Computed values

Ta(CH3)2* → Ta(CH2)(CH3)* + H* on the Al-terminated Al3Ta(110) surface was studied in harmonic transition-state theory on r2SCAN+rVV10//rev-vdW-DF2 (remark: the same calculation in rev-vdW-DF2 missed its lab check on barriers; the barrier may be too low, as DFT didn't follow the whole path), where its log10 of the forward rate coefficient in s⁻¹ at 200 °C equals 7.1, its log10 of the forward rate coefficient in s⁻¹ at 300 °C equals 8.0, its log10 of the forward rate coefficient in s⁻¹ at 400 °C equals 8.6 and its common logarithm of the rate constant of the back reaction in s⁻¹ per site, at 300 °C and unit coverages equals 10.2.